Calculated properties

When (cyclopentadienyl)tris(dimethylamido)hafnium adsorbed on a full inhibitor layer of hexafluoroacetylacetone (enol) (bound by Hhfac → C5HO2F6* + ½ H2; 2.7 per nm²) on clean (111) facet of Cu (supercell area of 1.48 nm²) is calculated with r²SCAN+rVV10 (remark: not checked against measurements), the adsorption energy for molecular (undissociated) adsorption, negative if favorable is -0.68 eV. When tetrakis(dimethylamido)hafnium adsorbed on a full inhibitor layer of aniline (bound by aniline → C6H6N* + ½ H2; 1.9 per nm²), less one molecule per cell, on clean (0001) facet of Ru (supercell area of 1.57 nm²) is calculated with rev-vdW-DF2//r²SCAN+rVV10 (remark: not checked against measurements), the adsorption energy for molecular (undissociated) adsorption, negative if favorable is -2.32 eV. When bis(acetylacetonato)dicarbonylruthenium adsorbed on a full inhibitor layer of bis(dimethylamino)dimethylsilane (bound by SiMe2(NMe2)2 + H* → SiC4H12N* + C2H7N; 0.7 per nm²) on methyl-terminated amorphous SiO2 with residual OH (2.8 Si-CH3 and 1.4 OH per nm²), a model of SiOCH (supercell area of 1.45 nm²) is calculated with HSE06-D3(BJ)//r²SCAN+rVV10 (remark: not checked against measurements; one patch of a glass that a learned potential made; the slab may have a lower form), the adsorption energy for molecular (undissociated) adsorption, negative if favorable is -0.90 eV. When tricarbonyl(cycloheptatriene)molybdenum adsorbed on a full inhibitor layer of aniline (bound by aniline + OH* → C6H6N* + H2O; 4.5 per nm²), less one molecule per cell, on amorphous Al2O3 surface bearing 7.2 OH groups per nm² (supercell area of 1.11 nm²) is calculated with ωB97M-V//r²SCAN+rVV10 (remark: not checked against measurements; one patch of a glass that a learned potential made; the slab has a lower form), the adsorption energy for molecular (undissociated) adsorption, negative if favorable is -0.79 eV. We ran optB88-vdW//r²SCAN+rVV10 on H2 adsorbed on a full inhibitor layer of acetylacetone (enol) (bound by Hacac → C5H7O2* + ½ H2; 2.7 per nm²) on clean (110) facet of W (supercell area of 1.48 nm²) (remark: r2SCAN+rVV10 missed its lab check on layers' densities and losses) and found that its adsorption energy for molecular (undissociated) adsorption, negative if favorable is -0.07 eV. When MoCl5 adsorbed on a full inhibitor layer of hexafluoroacetylacetone (enol) (bound by Hhfac + NH2* → C5HO2F6* + NH3; 1.7 per nm²) on a-Si3N4 surface bearing 4.3 NH2 groups and 4.3 NH groups per nm² (supercell area of 1.16 nm²) is calculated with rev-vdW-DF2//r²SCAN+rVV10 (remark: not checked against measurements; one patch of a glass that a learned potential made; the slab has a lower form), the adsorption energy for molecular (undissociated) adsorption, negative if favorable is -0.49 eV. When MoO2Cl2 adsorbed on a full inhibitor layer of trimethoxy(phenyl)silane (bound by SiPh(OMe)3 → SiC8H11O2* + CH3O*; 1.1 per nm²) on clean TiN (100) facet (supercell area of 1.78 nm²) is calculated with r²SCAN+rVV10 (remark: not checked against measurements; its electronic state is in doubt), the adsorption energy for molecular (undissociated) adsorption, negative if favorable is -5.22 eV. When H2O adsorbed on a full inhibitor layer of chlorotrimethylsilane (bound by SiMe3Cl + H* → SiC3H9* + HCl; 2.5 per nm²) on amorphous HfO2 surface bearing 6.7 OH groups per nm² (supercell area of 1.19 nm²) is calculated with optB88-vdW//r²SCAN+rVV10 (remark: r2SCAN+rVV10 missed its lab check on layers' densities and losses; one patch of a glass that a learned potential made), the adsorption energy for molecular (undissociated) adsorption, negative if favorable is -0.95 eV.